Relaxed structures from a DFT study of interstitial Ni at the Ga core of the perfect 60° dislocation in GaP (F-43m)

They can include metastable forms and reference structures, such as a clean host or a free molecule. Learned potentials proposed many of the starting structures, and made any amorphous part.

The defect in the dipole's cell (Ga288NiP288, charge +1, net moment 1 μB), relaxed in r2SCAN:
577
Lattice="18.2202 -18.9769 -0.8794 21.7806 18.9769 0.4988 0 0 15.4207" pbc="T T T"
P 23.854 -0.413 -0.21
P 22.123 -3.564 0.008
Ga 17.62 -2.766 -0.012
Ga 24.338 -2.761 0.016
P 20.068 -6.72 0.147
Ga 22.285 -5.934 0.13
P 15.47 -3.604 0.069
P 19.853 -16.207 0.188
Ga 15.51 -15.412 0.24
Ga 22.143 -15.411 0.189
P 22.298 -13.038 0.217
Ga 24.572 -12.28 0.236
Ga 17.868 -12.245 0.242
P 17.906 -9.885 0.244
P 24.621 -9.882 0.216
Ga 20.123 -9.087 0.204
P 26.88 -6.653 0.196
Ga 15.637 -5.95 0.202
P 29.166 -3.296 0.188
P 15.651 -13.054 0.298
Ga 26.876 -9.079 0.257
Ga 29.132 -5.765 0.262
P 10.661 -0.655 0.265
Ga 13.528 -9.114 0.355
P 13.47 -6.788 0.358
Ga 11.186 -2.924 0.385
P 11.33 -9.892 0.476
Ga 31.622 -2.639 0.471
Ga 9.109 -6.125 0.584
P 38.894 -0.416 0.633
P 6.885 -6.775 0.689
P 9.097 -3.839 0.707
P 32.257 -0.316 0.699
Ga 34.568 0.425 0.662
Ga 4.982 -2.744 0.841
P 35.066 2.76 0.794
Ga 30.914 3.816 0.938
Ga 33.124 6.775 0.914
P 5.52 -0.427 1.034
Ga 7.869 0.3 1.044
Ga 1.175 0.426 1.008
P 30.896 6.109 1.011
P 8.489 2.631 1.107
P 28.765 2.983 1.088
Ga 28.67 9.892 1.115
Ga 10.911 3.316 1.232
P 10.88 5.772 1.214
Ga 26.501 6.828 1.18
P 13.133 9.081 1.237
P 26.462 9.146 1.21
Ga 24.417 3.666 1.272
P 24.33 5.995 1.296
Ga 13.124 6.655 1.285
P 19.871 9.086 1.329
Ga 15.386 9.876 1.305
Ga 22.082 9.902 1.299
P 15.45 12.269 1.311
P 22.144 12.259 1.332
Ga 24.361 13.074 1.293
P 15.624 2.728 1.414
Ga 17.835 3.547 1.442
P 17.692 5.917 1.361
Ga 19.904 6.72 1.353
Ga 17.721 13.037 1.351
P 17.917 15.406 1.411
P 24.534 15.428 1.373
Ga 20.204 16.219 1.418
P 13.866 -0.51 1.499
P 22.31 2.753 1.458
Ga 16.015 0.37 1.598
P 20.533 -0.418 1.688
P 27.168 -0.337 1.735
Ga 22.702 0.404 1.676
P 18.76 -3.569 1.938
Ga 20.947 -2.769 1.906
P 25.577 -3.514 1.987
Ga 14.348 -2.808 1.978
Ga 27.832 -2.664 2.048
Ga 29.084 0.862 1.985
Ga 18.789 -15.402 2.124
Ga 21.194 -12.244 2.145
P 21.243 -9.873 2.134
Ga 23.484 -9.092 2.133
P 16.746 -6.738 2.13
P 23.448 -6.708 2.073
Ga 18.937 -5.93 2.066
Ga 25.685 -5.902 2.1
P 16.54 -16.228 2.156
P 18.952 -13.039 2.163
Ga 14.601 -12.234 2.239
P 27.997 -9.92 2.202
Ga 16.811 -9.09 2.176
P 30.267 -6.621 2.216
P 14.614 -9.896 2.269
Ga 12.374 -6.026 2.302
P 12.257 -3.708 2.291
Ga 10.23 -9.151 2.425
Ga 32.555 -5.888 2.354
P 32.714 -3.498 2.405
P 10.203 -6.849 2.486
Ga 35.063 -2.752 2.465
Ga 5.845 -5.96 2.641
P 35.576 -0.416 2.579
Ga 37.865 0.406 2.569
P 5.932 -3.625 2.743
Ga 8.145 -2.966 2.674
Ga 31.377 0.682 2.669
Ga 34.114 3.65 2.739
P 31.909 2.957 2.831
P 34.175 5.975 2.823
P 2.207 -0.395 2.93
P 8.763 -0.701 2.997
Ga 4.5 0.414 2.96
P 5.011 2.752 2.994
Ga 7.364 3.474 3.029
Ga 27.641 3.791 2.984
Ga 29.806 6.85 2.955
P 29.773 9.153 3.022
P 7.465 5.872 3.05
P 27.606 6.086 3.098
Ga 9.75 6.623 3.121
Ga 12.007 9.919 3.144
P 12.173 2.611 3.198
P 25.541 2.8 3.205
P 14.302 5.886 3.234
Ga 23.207 6.773 3.226
P 16.517 9.081 3.241
P 23.179 9.117 3.22
Ga 25.378 9.924 3.154
P 25.413 12.261 3.205
Ga 12.621 0.241 3.316
Ga 14.407 3.495 3.301
P 21.032 5.93 3.288
Ga 16.537 6.698 3.275
Ga 18.755 9.873 3.257
P 18.823 12.243 3.276
Ga 21.062 13.05 3.27
P 21.26 15.411 3.335
Ga 23.509 16.244 3.316
P 19.003 2.75 3.396
Ga 21.183 3.572 3.37
P 17.198 -0.424 3.573
P 23.853 -0.419 3.649
Ga 19.371 0.395 3.576
Ga 25.982 0.458 3.618
Ga 17.62 -2.766 3.844
P 15.47 -3.604 3.924
P 22.122 -3.566 3.863
Ga 24.339 -2.768 3.873
P 19.853 -16.207 4.044
Ga 22.144 -15.411 4.044
P 20.067 -6.721 4.002
Ga 22.285 -5.936 3.985
P 29.17 -3.307 4.042
Ga 15.507 -15.412 4.096
P 22.298 -13.039 4.072
Ga 24.572 -12.281 4.091
Ga 17.868 -12.246 4.097
P 17.905 -9.885 4.099
P 24.621 -9.883 4.071
Ga 20.122 -9.088 4.059
Ga 26.876 -9.081 4.111
P 26.88 -6.656 4.051
Ga 15.636 -5.951 4.057
Ga 29.134 -5.772 4.115
P 10.661 -0.656 4.12
P 15.649 -13.055 4.153
Ga 13.526 -9.117 4.21
P 13.469 -6.79 4.213
Ga 11.186 -2.924 4.24
P 11.325 -9.895 4.331
Ga 31.622 -2.644 4.328
Ga 9.108 -6.125 4.44
P 6.885 -6.777 4.544
P 38.894 -0.417 4.488
Ga 34.567 0.425 4.518
P 9.096 -3.839 4.562
P 32.253 -0.318 4.559
Ga 4.982 -2.745 4.696
P 35.06 2.76 4.652
Ga 30.937 3.822 4.773
Ga 33.12 6.772 4.768
P 5.52 -0.427 4.889
Ga 7.869 0.3 4.899
Ga 1.176 0.425 4.863
P 28.752 2.954 4.941
P 30.881 6.11 4.866
P 8.489 2.631 4.962
Ga 26.497 6.821 5.043
Ga 28.67 9.89 4.972
Ga 10.911 3.316 5.088
P 10.88 5.772 5.069
Ga 13.123 6.656 5.14
P 13.132 9.081 5.091
P 26.463 9.141 5.066
Ga 24.361 13.073 5.149
Ni 26.524 2.574 5.217
Ga 24.397 3.689 5.152
P 17.691 5.917 5.216
P 24.322 6.007 5.155
Ga 19.903 6.721 5.211
P 19.871 9.086 5.185
Ga 15.385 9.876 5.16
Ga 22.083 9.899 5.16
P 15.45 12.269 5.166
P 22.144 12.257 5.189
Ga 17.72 13.037 5.207
P 24.533 15.427 5.229
P 15.623 2.728 5.269
P 22.314 2.748 5.32
Ga 17.833 3.547 5.298
P 17.917 15.406 5.266
Ga 20.204 16.218 5.273
P 13.865 -0.51 5.354
P 20.535 -0.417 5.544
Ga 16.013 0.37 5.453
Ga 22.707 0.398 5.537
P 27.166 -0.369 5.599
P 18.76 -3.57 5.793
P 25.574 -3.524 5.842
Ga 14.348 -2.808 5.833
Ga 20.947 -2.77 5.761
Ga 29.095 0.826 5.85
P 23.446 -6.712 5.928
Ga 18.936 -5.931 5.921
Ga 27.838 -2.694 5.906
P 16.539 -16.229 6.011
Ga 18.788 -15.403 5.978
P 18.951 -13.04 6.018
Ga 21.194 -12.246 6
P 21.241 -9.874 5.989
Ga 16.809 -9.09 6.031
Ga 23.483 -9.095 5.988
P 16.745 -6.739 5.985
Ga 25.684 -5.91 5.956
Ga 14.598 -12.235 6.093
P 14.612 -9.897 6.124
P 27.997 -9.921 6.057
P 30.267 -6.623 6.073
P 12.257 -3.709 6.146
Ga 12.374 -6.026 6.157
Ga 32.555 -5.89 6.209
Ga 10.231 -9.151 6.282
P 10.203 -6.849 6.341
P 32.715 -3.5 6.261
Ga 35.064 -2.753 6.32
P 35.576 -0.417 6.435
Ga 37.865 0.406 6.424
Ga 5.845 -5.962 6.497
Ga 8.144 -2.967 6.529
Ga 31.393 0.684 6.535
P 5.932 -3.626 6.599
Ga 34.094 3.652 6.59
P 31.877 2.967 6.697
P 34.169 5.976 6.678
P 2.207 -0.396 6.785
Ga 4.5 0.414 6.815
P 5.011 2.752 6.849
Ga 29.808 6.85 6.825
P 8.763 -0.702 6.852
Ga 7.364 3.474 6.885
P 7.465 5.871 6.905
P 29.774 9.154 6.878
Ga 27.702 3.808 6.957
P 27.604 6.097 6.961
Ga 9.75 6.622 6.977
Ga 12.007 9.917 7
Ga 25.377 9.921 7.011
P 12.172 2.611 7.053
P 14.302 5.886 7.09
P 21.031 5.929 7.144
Ga 16.537 6.698 7.131
Ga 23.21 6.763 7.098
P 16.517 9.081 7.096
P 23.18 9.11 7.081
Ga 18.754 9.873 7.114
P 18.822 12.243 7.131
P 25.413 12.259 7.06
Ga 21.062 13.05 7.127
Ga 12.62 0.241 7.171
P 18.999 2.75 7.249
P 25.586 2.726 7.199
Ga 14.407 3.495 7.156
Ga 21.178 3.57 7.228
P 21.259 15.411 7.191
Ga 23.508 16.244 7.171
P 17.195 -0.425 7.427
Ga 19.367 0.395 7.431
P 23.851 -0.431 7.505
Ga 26.005 0.407 7.519
P 22.119 -3.571 7.719
Ga 17.619 -2.767 7.699
Ga 24.337 -2.779 7.729
Ga 22.283 -5.941 7.84
P 15.47 -3.604 7.779
P 19.853 -16.207 7.898
Ga 15.5 -15.412 7.946
Ga 22.143 -15.411 7.899
P 22.298 -13.039 7.927
Ga 24.572 -12.281 7.946
P 24.621 -9.884 7.926
Ga 20.121 -9.09 7.914
P 20.065 -6.723 7.857
P 26.88 -6.657 7.907
Ga 15.636 -5.951 7.912
P 29.172 -3.311 7.904
P 15.647 -13.055 8.007
Ga 17.866 -12.247 7.951
P 17.904 -9.886 7.954
Ga 26.876 -9.082 7.967
Ga 29.135 -5.775 7.974
P 10.661 -0.656 7.976
Ga 13.527 -9.115 8.066
P 13.47 -6.789 8.069
Ga 11.186 -2.925 8.095
P 11.328 -9.893 8.188
Ga 31.624 -2.646 8.184
Ga 9.108 -6.127 8.296
P 38.894 -0.416 8.343
P 6.884 -6.779 8.4
P 9.096 -3.84 8.417
P 32.261 -0.321 8.42
Ga 34.571 0.424 8.375
P 35.05 2.762 8.501
Ga 4.982 -2.745 8.551
Ga 33.121 6.774 8.628
P 5.52 -0.428 8.745
Ga 1.175 0.425 8.718
Ga 30.904 3.816 8.665
P 30.892 6.108 8.727
Ga 7.869 0.3 8.754
P 8.489 2.631 8.818
P 28.749 2.985 8.839
Ga 28.668 9.888 8.83
Ga 10.91 3.316 8.943
P 10.88 5.772 8.925
Ga 26.495 6.822 8.913
P 13.132 9.081 8.947
P 26.46 9.141 8.923
P 24.335 5.961 9.007
Ga 13.123 6.656 8.995
P 19.871 9.084 9.041
Ga 15.385 9.875 9.016
Ga 22.083 9.898 9.017
P 15.45 12.268 9.022
P 22.144 12.256 9.045
Ga 24.361 13.072 9.005
P 15.622 2.728 9.124
Ga 24.437 3.618 9.088
P 17.691 5.916 9.072
Ga 19.903 6.719 9.069
Ga 17.72 13.037 9.062
P 17.917 15.406 9.122
P 24.533 15.426 9.084
Ga 20.204 16.219 9.128
P 13.865 -0.511 9.209
P 22.305 2.744 9.164
Ga 17.833 3.546 9.153
Ga 16.013 0.37 9.308
P 20.527 -0.423 9.398
Ga 22.696 0.394 9.388
P 27.179 -0.377 9.473
P 18.758 -3.572 9.648
Ga 20.945 -2.774 9.617
P 25.575 -3.524 9.699
Ga 14.348 -2.808 9.688
Ga 29.083 0.845 9.689
Ga 18.786 -15.402 9.831
P 21.241 -9.874 9.844
Ga 23.482 -9.095 9.844
P 16.745 -6.739 9.84
P 23.446 -6.712 9.783
Ga 18.936 -5.933 9.776
Ga 25.683 -5.909 9.812
Ga 27.838 -2.691 9.77
P 16.535 -16.227 9.862
P 18.95 -13.039 9.872
Ga 14.6 -12.234 9.95
Ga 21.193 -12.246 9.855
P 27.997 -9.921 9.913
Ga 16.81 -9.091 9.886
P 30.267 -6.623 9.931
P 14.614 -9.896 9.979
Ga 12.373 -6.027 10.013
P 12.257 -3.709 10.001
Ga 10.229 -9.152 10.138
Ga 32.555 -5.89 10.065
P 32.715 -3.5 10.118
P 10.203 -6.85 10.197
Ga 35.064 -2.752 10.175
P 35.578 -0.416 10.292
Ga 37.865 0.407 10.279
Ga 5.844 -5.962 10.352
Ga 8.144 -2.967 10.384
Ga 31.38 0.692 10.384
P 5.932 -3.627 10.454
Ga 34.104 3.651 10.452
P 34.175 5.976 10.534
P 2.207 -0.395 10.64
P 31.9 2.967 10.56
P 8.763 -0.702 10.707
Ga 4.5 0.414 10.67
P 5.011 2.752 10.704
Ga 7.364 3.474 10.74
Ga 29.804 6.845 10.679
P 29.774 9.15 10.734
Ga 27.647 3.768 10.777
P 7.465 5.871 10.761
P 27.609 6.076 10.815
Ga 9.75 6.622 10.832
P 12.172 2.611 10.909
P 14.302 5.886 10.945
Ga 23.221 6.747 10.945
P 23.183 9.099 10.932
Ga 12.007 9.917 10.856
Ga 25.376 9.921 10.867
P 25.412 12.259 10.916
Ga 12.621 0.241 11.027
P 25.573 2.801 11
Ga 14.406 3.495 11.012
P 21.035 5.925 10.998
Ga 16.537 6.698 10.986
P 16.517 9.08 10.951
Ga 18.754 9.873 10.968
P 18.822 12.243 10.986
Ga 21.061 13.051 10.981
P 21.259 15.412 11.046
Ga 23.509 16.244 11.026
P 19 2.748 11.104
Ga 21.182 3.564 11.081
P 17.195 -0.426 11.283
Ga 19.367 0.394 11.286
Ga 25.98 0.473 11.328
P 23.851 -0.418 11.357
P 15.47 -3.604 11.634
P 22.121 -3.567 11.574
Ga 17.619 -2.767 11.554
Ga 24.338 -2.766 11.582
P 20.067 -6.722 11.712
Ga 22.284 -5.937 11.695
P 19.852 -16.206 11.752
Ga 15.507 -15.412 11.804
Ga 22.142 -15.411 11.754
P 22.298 -13.038 11.782
Ga 24.571 -12.281 11.802
Ga 17.868 -12.246 11.807
P 17.906 -9.885 11.809
P 24.621 -9.883 11.782
Ga 20.122 -9.088 11.769
Ga 26.875 -9.081 11.823
P 26.879 -6.656 11.763
Ga 15.637 -5.951 11.767
Ga 29.133 -5.771 11.831
P 29.169 -3.307 11.761
P 10.661 -0.656 11.831
P 15.651 -13.055 11.863
Ga 13.528 -9.114 11.921
P 13.47 -6.788 11.924
P 11.33 -9.892 12.043
Ga 11.186 -2.925 11.95
Ga 31.623 -2.64 12.039
Ga 9.108 -6.126 12.15
P 38.895 -0.415 12.198
Ga 34.566 0.426 12.229
P 6.884 -6.779 12.255
P 9.096 -3.84 12.272
P 32.252 -0.316 12.27
Ga 4.982 -2.744 12.406
P 35.063 2.761 12.36
Ga 30.907 3.816 12.517
Ga 33.123 6.775 12.483
P 5.52 -0.427 12.6
Ga 7.869 0.3 12.609
Ga 1.176 0.426 12.573
P 30.897 6.11 12.58
P 8.489 2.631 12.673
P 28.752 2.998 12.673
Ga 28.668 9.888 12.683
Ga 10.911 3.316 12.798
P 10.88 5.772 12.78
Ga 26.496 6.817 12.757
P 13.132 9.081 12.803
P 26.462 9.138 12.777
Ga 24.457 3.609 12.915
P 17.692 5.916 12.926
P 24.336 5.957 12.866
Ga 13.123 6.655 12.851
Ga 19.906 6.719 12.92
P 19.872 9.084 12.895
Ga 15.385 9.875 12.871
Ga 22.084 9.897 12.864
P 15.45 12.269 12.877
P 22.144 12.256 12.897
Ga 17.72 13.037 12.917
Ga 24.361 13.074 12.859
P 24.533 15.428 12.939
P 15.623 2.727 12.979
P 22.314 2.753 13.021
Ga 17.834 3.546 13.007
P 17.917 15.406 12.977
Ga 20.204 16.22 12.983
P 13.865 -0.51 13.064
Ga 16.013 0.37 13.163
Ga 22.694 0.405 13.241
P 20.528 -0.422 13.253
P 27.161 -0.337 13.3
P 18.759 -3.571 13.503
Ga 14.348 -2.808 13.543
Ga 20.946 -2.771 13.472
Ga 29.075 0.869 13.543
P 23.448 -6.708 13.638
Ga 18.936 -5.931 13.631
P 25.575 -3.515 13.553
Ga 27.828 -2.662 13.613
P 16.541 -16.228 13.72
Ga 18.789 -15.402 13.688
P 18.952 -13.039 13.728
Ga 21.194 -12.244 13.71
P 21.242 -9.873 13.699
Ga 16.811 -9.09 13.742
Ga 23.483 -9.092 13.699
P 16.746 -6.739 13.695
Ga 25.684 -5.902 13.666
Ga 14.602 -12.234 13.805
P 14.615 -9.896 13.834
P 27.997 -9.92 13.768
P 30.267 -6.621 13.786
Ga 12.374 -6.026 13.868
Ga 32.555 -5.888 13.92
P 12.257 -3.708 13.856
Ga 10.23 -9.151 13.992
P 32.714 -3.499 13.972
Ga 35.063 -2.752 14.03
P 10.203 -6.849 14.052
P 35.577 -0.416 14.144
Ga 37.865 0.407 14.134
Ga 5.845 -5.96 14.206
Ga 8.145 -2.967 14.239
Ga 31.371 0.692 14.238
P 5.932 -3.625 14.309
Ga 34.109 3.649 14.306
P 31.907 2.965 14.409
P 34.177 5.976 14.389
P 2.207 -0.395 14.495
Ga 4.5 0.414 14.525
Ga 29.807 6.846 14.528
P 8.763 -0.701 14.562
P 5.01 2.753 14.559
Ga 7.364 3.474 14.595
Ga 27.655 3.77 14.614
P 7.465 5.872 14.616
P 29.775 9.151 14.588
P 27.611 6.078 14.665
Ga 9.749 6.623 14.687
Ga 12.007 9.919 14.711
Ga 25.377 9.924 14.718
P 12.173 2.611 14.764
P 25.577 2.808 14.845
P 14.302 5.886 14.8
Ga 16.538 6.698 14.84
Ga 23.216 6.763 14.784
P 16.517 9.081 14.806
P 23.181 9.11 14.784
Ga 18.755 9.873 14.822
P 18.823 12.243 14.841
P 25.413 12.261 14.77
Ga 21.062 13.051 14.834
Ga 12.621 0.241 14.882
Ga 14.408 3.495 14.867
Ga 21.18 3.568 14.928
P 21.035 5.929 14.852
P 21.259 15.412 14.9
Ga 23.509 16.245 14.881
P 19 2.749 14.96
P 17.196 -0.425 15.138
Ga 19.369 0.395 15.141
Ga 25.982 0.48 15.182
